| formula | space group | functional | formation enthalpy [eV atom⁻¹] |
|---|---|---|---|
| AgCuCdSnSeS3 | P1 | PBEsol | -0.37 |
| VTaCSe2 | P3m1 | HSE06+D3(BJ) | -0.83 |
| antiperovskite La3InO | - | PBEsol | -1.49 |
| KIn2Cu3P2 | R-3m | r2SCAN+rVV10 | -0.08 |
| B3PAsSb | Cm | PET-OMAD-S (machine-learned potential) | 0.01 |
| PbPdPt2O6 | Cmmm | PBEsol | -0.68 |
| CoNi | Pm-3m | PET-OMat-S (machine-learned potential) | 0.15 |
| ScHf2Pt3 | P4/mmm | PBEsol | -1.03 |